Computed values

At the MS1 level, a nanosheet of monoclinic WMoS2Se2 (P2/m) (1 layer) (remark: doubtful: it includes the strain energy of another functional's geometry) shows an energy of formation of -0.7 eV/atom.
At the r2SCAN level, Au incorporated on the Ni sublattice (Au_Ni) in rhombohedral BaH2Ni3V2O10 (R-3m) (1 in 6) (remark: not the ground state) shows a net spin moment of the cell of 11 μB and a largest spin moment on one atom of 1.671 μB.